Relaxed structures from a DFT study of interstitial C near the interface of Al2O3 on 4H-SiC(0001)

They can include metastable forms and reference structures, such as a clean host or a free molecule. Learned potentials proposed many of the starting structures, and made any amorphous part.

A periodic cell (Al100C151H8O162Si150, charge +2), relaxed in HSE06:
571
Lattice="10.6706 11.0892 0 -11.5242 11.0892 0 0.2194 0.2714 24.2736" pbc="T T T"
C -7.248 15.419 0.024
C -3.33 11.871 0.135
C -4.996 17.717 0.122
C -0.766 3.075 0.239
C -3.769 3.77 0.239
C -4.598 6.674 0.227
C 0.497 8.181 0.237
C -2.363 8.919 0.23
C -5.502 9.625 0.179
C 5.588 9.649 0.164
C 7.769 11.923 0.164
C -1.181 14.164 0.247
C -4.192 14.81 0.183
C 3.878 15.547 0.211
C -0.019 19.29 0.18
C 0.043 0.072 0.291
C 1.291 5.225 0.333
C -7.667 7.508 0.294
C -8.514 10.449 0.297
C 2.635 10.5 0.259
C -0.372 11.21 0.282
C -6.343 12.58 0.321
C -2.892 19.995 0.272
C -1.624 5.985 0.432
C 4.772 12.634 0.352
C -9.312 13.386 0.357
C 1.815 13.439 0.378
C 0.871 16.317 0.363
C -2.059 17.056 0.417
C 3.591 7.305 0.727
Si -2.489 2.537 0.831
Si -6.35 6.204 0.792
Si -4.183 8.416 0.784
Si 6.866 8.376 0.757
Si 0.904 9.932 0.833
Si -5.022 11.345 0.805
Si 6.076 11.387 0.822
Si -2.901 13.597 0.788
Si -5.89 14.331 0.797
Si -3.79 16.523 0.847
Si 0.456 1.812 0.892
Si 2.644 4.031 0.93
Si -3.362 5.469 0.922
Si 1.653 6.96 0.942
Si -7.169 9.199 0.915
Si 3.961 9.297 0.906
Si -10.239 9.876 0.882
Si -2.077 10.69 0.877
Si 8.989 10.675 0.87
Si 0.055 12.94 0.902
Si 5.193 14.382 0.878
Si 1.261 18.103 0.855
Si -1.168 7.697 1.002
Si -8.028 12.134 0.985
Si 3.087 12.182 1.01
Si 2.222 15.157 1.017
Si -0.813 15.829 1.049
Si -1.63 18.784 0.975
Si -0.398 4.732 1.056
C 4.199 6.75 1.757
C -2.496 2.538 2.749
C -6.355 6.24 2.721
C 6.883 8.441 2.709
C -4.187 8.454 2.71
C 0.913 9.95 2.748
C -5.057 11.393 2.727
C 6.043 11.401 2.741
C -2.927 13.618 2.723
C -5.94 14.38 2.718
C 0.487 1.801 2.78
C 2.616 4.035 2.805
C -3.362 5.489 2.802
C 1.701 6.973 2.825
C -1.224 7.722 2.849
C -7.207 9.211 2.784
C 3.881 9.254 2.79
C -10.193 9.924 2.775
C -2.079 10.672 2.769
C 9.019 10.672 2.766
C -8.056 12.151 2.827
C 0.07 12.909 2.792
C 5.182 14.378 2.776
C -3.81 16.575 2.758
C 1.315 18.066 2.769
C -1.656 18.799 2.837
C -0.382 4.749 2.887
C 4.7 6.265 2.856
C 3.046 12.187 2.852
C 2.191 15.135 2.861
C -0.81 15.842 2.883
Si -1.234 1.307 3.405
Si -2.107 4.245 3.448
Si -5.078 5.014 3.406
Si -2.947 7.223 3.418
Si -5.909 7.961 3.365
Si -8.915 8.695 3.41
Si 2.164 8.728 3.43
Si -0.799 9.46 3.42
Si -3.782 10.173 3.387
Si 7.321 10.181 3.385
Si -6.753 10.914 3.417
Si 4.337 10.968 3.437
Si -9.772 11.641 3.419
Si 1.33 11.67 3.426
Si -1.653 12.402 3.397
Si -4.629 13.119 3.357
Si 6.466 13.135 3.386
Si -7.618 13.876 3.426
Si -2.526 15.329 3.423
Si -5.45 16.037 3.412
Si 2.617 16.867 3.42
Si -3.369 18.301 3.404
Si -1.23 20.53 3.421
Si 0.895 3.502 3.455
Si 2.884 5.72 3.519
Si 0.01 6.486 3.495
Si 5.217 8.131 3.467
Si 3.486 13.909 3.456
Si 0.483 14.617 3.469
Si -0.372 17.577 3.458
C -1.23 1.309 5.299
C 0.911 3.516 5.329
C -2.091 4.256 5.327
C -5.075 5.009 5.298
C -2.941 7.224 5.306
C -5.917 7.96 5.273
C 5.167 7.975 5.314
C -8.909 8.695 5.302
C 2.183 8.701 5.315
C -0.796 9.449 5.307
C -3.788 10.172 5.283
C 7.306 10.169 5.283
C -6.772 10.915 5.3
C 4.324 10.924 5.316
C -9.767 11.649 5.303
C 1.332 11.654 5.312
C -1.656 12.401 5.294
C -4.649 13.131 5.264
C 6.455 13.129 5.287
C -7.629 13.878 5.307
C 3.476 13.884 5.332
C 0.485 14.61 5.34
C -2.524 15.345 5.309
C -5.513 16.097 5.281
C 2.618 16.846 5.311
C -0.372 17.57 5.333
C -3.375 18.308 5.295
C -1.229 20.533 5.305
C 3.024 5.747 5.35
C 0.045 6.48 5.357
Si 0.478 1.784 5.938
Si -3.371 5.5 5.934
Si -6.347 6.244 5.93
Si 4.748 6.239 5.941
Si -1.241 7.727 5.943
Si -4.222 8.455 5.926
Si 6.894 8.458 5.942
Si -7.2 9.186 5.923
Si -10.189 9.921 5.931
Si 0.902 9.937 5.946
Si -2.087 10.676 5.922
Si 9.014 10.671 5.923
Si -5.067 11.402 5.914
Si 6.034 11.407 5.928
Si -8.058 12.139 5.923
Si 3.038 12.158 5.939
Si 0.051 12.885 5.94
Si -2.947 13.62 5.922
Si 8.152 13.62 5.936
Si -5.917 14.359 5.921
Si 5.186 14.374 5.932
Si 2.192 15.118 5.945
Si -0.806 15.842 5.942
Si -3.791 16.586 5.926
Si 1.336 18.064 5.946
Si -1.657 18.806 5.926
Si 2.61 3.997 5.961
Si -0.384 4.746 5.958
Si 1.741 6.988 5.976
Si 3.881 9.211 5.956
C 0.484 1.786 7.816
C 2.616 4.011 7.83
C -0.377 4.745 7.832
C -3.36 5.501 7.81
C 4.747 6.237 7.814
C 1.759 6.965 7.844
C -1.232 7.722 7.814
C 6.871 8.449 7.815
C -4.224 8.45 7.81
C -7.206 9.187 7.815
C 3.887 9.192 7.835
C 0.911 9.918 7.824
C -2.088 10.671 7.805
C 9.007 10.67 7.803
C -5.076 11.398 7.796
C 6.02 11.396 7.807
C -8.058 12.145 7.803
C 3.039 12.147 7.817
C 0.056 12.876 7.819
C -2.952 13.617 7.807
C 8.147 13.619 7.818
C -5.912 14.37 7.8
C 5.188 14.371 7.814
C 2.192 15.106 7.826
C -0.807 15.835 7.82
C -3.791 16.587 7.799
C 4.324 17.327 7.816
C 1.334 18.051 7.825
C -1.661 18.806 7.799
C 0.484 21.004 7.811
Si -0.812 3.009 8.438
Si -1.658 6 8.448
Si -2.521 8.947 8.445
Si 8.581 8.942 8.439
Si -8.485 10.423 8.449
Si -0.374 11.146 8.44
Si -3.382 11.888 8.439
Si 7.715 11.889 8.442
Si -6.346 12.637 8.421
Si 4.751 12.643 8.432
Si 1.766 13.381 8.449
Si -1.24 14.101 8.43
Si -4.207 14.875 8.449
Si -7.194 15.594 8.441
Si 3.903 15.6 8.444
Si -2.082 17.085 8.438
Si 0.048 19.277 8.445
Si -0.799 22.23 8.433
Si 1.328 5.235 8.47
Si -4.638 6.724 8.458
Si 3.465 7.466 8.47
Si 0.471 8.195 8.466
Si -5.5 9.675 8.46
Si 5.598 9.678 8.474
Si 2.607 10.431 8.468
Si -9.331 13.369 8.45
Si 6.888 14.88 8.46
Si 0.903 16.325 8.458
Si -5.061 17.81 8.457
Si 3.039 18.552 8.454
C -0.825 2.991 10.31
C -1.64 6.011 10.315
C -4.632 6.716 10.339
C -2.523 8.948 10.32
C 8.571 8.944 10.308
C -0.367 11.126 10.32
C -3.404 11.876 10.336
C 7.689 11.878 10.333
C -6.347 12.649 10.29
C 4.749 12.65 10.301
C -1.253 14.08 10.304
C -7.191 15.588 10.326
C 3.904 15.589 10.336
C -2.068 17.096 10.304
C -5.059 17.801 10.333
C 3.028 18.544 10.348
C 0.054 19.261 10.332
C -0.797 22.213 10.312
C 1.33 5.215 10.369
C 3.459 7.456 10.362
C 0.485 8.174 10.355
C -5.511 9.666 10.364
C 5.585 9.665 10.378
C -8.488 10.435 10.352
C 2.609 10.435 10.368
C -9.325 13.377 10.352
C 1.772 13.38 10.353
C -4.196 14.894 10.357
C 6.897 14.897 10.37
C 0.9 16.302 10.358
Si 0.475 1.767 10.897
Si 2.631 4.01 10.939
Si -0.412 4.73 10.935
Si 4.768 6.227 10.944
Si -2.094 10.664 10.908
Si 8.997 10.659 10.894
Si 0.049 12.862 10.898
Si -2.964 13.598 10.89
Si 8.129 13.599 10.888
Si -5.894 14.364 10.902
Si 5.197 14.365 10.919
Si 2.2 15.102 10.94
Si -0.837 15.818 10.931
Si 4.336 17.322 10.944
Si -1.667 18.816 10.943
Si 0.479 20.976 10.946
Si -3.314 5.553 11.029
Si 1.756 6.93 10.974
Si -1.24 7.73 10.96
Si -4.222 8.432 10.998
Si 6.877 8.427 10.998
Si -7.22 9.176 10.952
Si 3.877 9.181 10.974
Si 0.907 9.893 10.965
Si -5.121 11.392 10.978
Si 5.976 11.396 10.986
Si -8.034 12.164 10.954
Si 3.059 12.167 10.96
Si -3.737 16.637 11.022
Si 1.323 18.018 10.955
H 0.508 1.716 12.37
H 4.743 6.194 12.434
H 0.078 12.815 12.372
H 4.306 17.296 12.434
O -0.537 4.651 12.512
O -1.997 10.732 12.545
O 9.061 10.72 12.526
O 8.005 13.531 12.547
O -0.953 15.73 12.51
O 2.8 4.021 12.612
O 1.854 6.883 12.636
O -1.347 7.899 12.614
O -4.178 8.3 12.596
O 6.912 8.283 12.592
O -7.336 9.271 12.602
O 3.745 9.283 12.629
O 0.891 9.689 12.609
O -5.351 11.449 12.612
O 5.749 11.459 12.62
O -7.888 12.26 12.633
O 3.195 12.257 12.637
O -3.078 13.528 12.55
O -5.891 14.289 12.569
O 5.19 14.276 12.591
O 2.356 15.101 12.619
O -3.537 16.799 12.646
O 1.398 17.964 12.613
O -1.781 18.977 12.591
O 0.46 20.77 12.586
O -3.111 5.718 12.656
Al -2.984 7.416 13.543
Al -6.874 10.839 13.463
Al 4.236 10.868 13.503
Al -7.46 14.018 13.524
Al 3.614 13.99 13.541
Al -3.415 18.487 13.54
Al -1.753 4.054 13.629
Al -2.152 15.142 13.646
Al 2.041 8.489 13.676
Al -0.938 9.433 13.677
Al 9.13 12.105 13.739
Al -4.615 13.425 13.727
Al 6.471 13.406 13.729
Al 1.567 19.551 13.659
Al -1.381 20.497 13.662
Al -1.952 12.104 13.772
Al 2.562 5.404 13.927
Al 2.119 16.477 13.927
O -0.773 2.586 14.102
O -1.183 13.669 14.133
O 10.444 11.079 14.402
O -0.643 11.082 14.473
O -3.372 3.738 14.566
O -2.386 8.884 14.623
O -8.406 10.102 14.597
O -3.566 12.092 14.596
O 7.528 12.091 14.585
O 4.689 12.987 14.624
O -6.362 13.065 14.62
O -3.777 14.827 14.56
O -2.816 19.939 14.606
O 3.948 4.385 14.702
O 2.728 10.106 14.657
O 3.501 15.445 14.715
O 2.432 18.136 14.71
O 0.031 19.832 14.74
O 2.855 7.063 14.757
O 0.49 8.8 14.78
O 1.264 4.509 14.909
Al -10.052 10.98 14.879
Al 1.066 10.955 14.938
O -9.544 12.684 14.919
O 0.842 15.58 14.948
Al 0.687 2.745 15.05
O -1.352 5.201 14.996
O 1.584 12.663 14.954
O -1.754 16.284 15.018
Al 0.296 13.828 15.051
O -3.477 6.81 15.228
O -6.019 10.544 15.185
O 5.118 10.496 15.191
O -3.904 17.866 15.223
Al -3.154 5.116 15.673
Al -3.561 16.184 15.683
Al -4.421 11.186 15.783
Al 6.705 11.157 15.776
Al 0.125 5.456 15.898
Al -0.293 16.519 15.96
Al -7.351 9.617 16.08
Al 3.816 9.565 16.116
Al -2.976 8.37 16.207
Al -6.781 12.398 16.196
Al 4.326 12.359 16.239
Al -3.374 19.412 16.204
Al -7.063 15.397 16.383
Al 3.993 15.425 16.399
Al 2.823 7.106 16.52
Al 2.38 18.217 16.465
O -0.223 2.302 16.593
O 0.903 6.865 16.615
Al 0.355 8.597 16.576
O -10.627 10.566 16.619
O -0.541 13.437 16.629
O 0.522 17.935 16.583
Al -0.104 19.646 16.55
O 0.6 10.588 16.723
O 5.773 15.451 16.736
O -6.616 8.008 16.805
O 7.407 9.963 16.839
O -5.296 15.405 16.757
O 1.819 19.933 16.839
O 4.518 7.973 16.871
O 2.288 8.814 16.911
O -3.765 9.99 16.888
O -5.131 12.443 16.902
O 5.99 12.445 16.888
O -7.727 11.13 17.038
O -7.513 13.787 17.081
O 3.627 13.785 17.108
O 3.248 5.44 17.221
O -1.427 8.468 17.199
O 3.529 11.023 17.171
O 2.815 16.584 17.237
O -1.833 19.441 17.16
O -2.207 5.065 17.261
O -2.639 16.049 17.267
Al 0.092 0.847 17.521
O 0.359 4.59 17.483
Al -0.105 12.048 17.594
O -0.083 15.752 17.626
Al -1.079 3.529 17.685
O -3.843 7.431 17.69
Al -4.659 14 17.708
Al 6.38 14.035 17.678
Al -1.469 14.597 17.743
O -4.236 18.445 17.705
Al -9.293 10.353 17.87
Al 1.947 10.275 18.006
O -2.974 13.662 18.137
O 8.053 13.795 18.112
Al -5.517 7.749 18.173
Al 5.678 7.822 18.217
Al 1.908 4.855 18.269
Al -2.493 6.449 18.282
Al -2.902 17.438 18.32
O 9.377 11.303 18.45
O -9.817 12.064 18.375
Al 1.455 16.211 18.399
O -1.423 11.204 18.473
O 1.473 12.067 18.463
Al -8.284 12.988 18.469
Al 7.342 10.379 18.629
Al 2.872 13.161 18.574
O 0.516 8.937 18.71
Al -4.054 10.269 18.668
O 0.098 20.108 18.68
O 5.673 9.538 18.816
O -5.599 9.428 18.89
Al -1.267 9.438 18.863
Al -1.642 19.889 19.037
O 2.36 3.348 19.14
O -0.485 2.655 19.204
O -0.807 13.604 19.189
O 1.959 14.593 19.17
O -8.424 9.906 19.311
O 5.699 14.577 19.344
O -1.132 6.893 19.353
O -6.923 12.186 19.431
Al -2.341 12.505 19.432
Al 8.682 12.653 19.423
O -5.387 14.482 19.358
O -1.646 18.111 19.354
O 1.598 6.045 19.545
O -5.799 6.475 19.513
O -2.93 9.246 19.545
O 2.846 9.893 19.488
Al 4.463 10.567 19.533
O -4.153 11.839 19.546
O 4.207 12.332 19.514
O 5.297 6.485 19.592
O 8.211 9.201 19.58
O 6.919 11.957 19.552
O -3.072 5.563 19.717
Al 0.517 7.431 19.65
Al -6.839 10.403 19.68
O -3.411 16.495 19.712
O 1.313 17.481 19.657
Al -4.712 5.128 19.939
Al -5.066 16.143 19.945
Al 1.32 19.471 19.872
Al 0.989 2.726 20.115
Al 0.63 13.87 20.139
Al -5.563 13.026 20.424
Al 5.567 13.179 20.458
O -7.778 8.105 20.685
O -0.906 9.637 20.802
Al -1.803 6.162 20.875
Al -2.007 17.22 20.89
Al 4.143 6.596 20.986
O -10.012 12.344 21.031
O -1.419 20.693 21.018
Al -6.672 6.912 21.092
O -1.797 12.116 21.137
O 1.218 12.466 21.099
O 0.686 4.076 21.23
O 2.785 7.66 21.159
Al 2.764 9.415 21.201
O 9.288 12.34 21.187
O 0.32 15.229 21.19
O 4.432 10.174 21.326
O 3.327 5.063 21.415
Al 1.605 5.701 21.402
Al 8.26 9.1 21.442
Al -2.542 9.182 21.366
O -6.616 10.303 21.442
Al 1.122 16.875 21.418
O 0.16 7.057 21.456
Al -0.108 11.173 21.548
Al 10.703 11.251 21.496
O 0.894 20.241 21.527
O -7.074 13.426 21.616
O 3.033 16.563 21.622
O -2.76 7.388 21.693
O 6.519 8.476 21.702
O 4.098 13.704 21.654
O -4.98 16.157 21.734
O -0.412 17.907 21.67
O -3.041 18.303 21.721
O -4.638 5.201 21.788
O -5.34 7.908 21.831
O -4.235 13.361 21.758
O 6.877 13.552 21.765
O 1.208 9.792 21.881
O 7.292 10.701 21.942
O -1.815 4.736 22.016
O -3.78 10.328 21.973
O -2.174 15.649 21.962
Al -8.112 9.292 22.085
Al -8.564 12.399 22.111
Al 2.672 12.618 22.175
Al 5.815 9.874 22.428
Al -3.117 11.997 22.372
Al 7.962 12.205 22.412
Al -4.648 17.986 22.361
O 4.925 6.84 22.514
Al -5.335 9.624 22.48
Al -7.578 14.906 22.532
Al -3.799 15.006 22.468
Al -0.541 19.597 22.457
Al -3.447 4.028 22.553
Al -4.199 6.832 22.572
Al 0.094 8.578 22.585
Al -0.236 4.143 22.74
Al -0.607 15.226 22.742
Al 3.567 15.195 22.656
O -1.642 9.134 23.098
O -8.352 10.895 23.078
O -2.291 20.212 23.145
O 1.152 5.359 23.198
O -7.535 8.029 23.153
O 2.982 11.211 23.159
O -11.195 11.448 23.152
O -0.353 11.673 23.172
O -8.951 13.796 23.161
O 2.218 13.984 23.208
O 0.818 16.338 23.229
H -6.145 12.825 23.501
H 4.957 12.913 23.534
H -1.374 6.298 23.616
H -1.798 17.369 23.6
Si 5.045 6.332 24.054
